DFT results

[r2SCAN] V2AlC MAX phase, dilute Se dopant (remark: it replaces Al; with a chemical potential of -0.67 eV for the replaced atom): solution enthalpy referenced to the pure solute element = 0.44 eV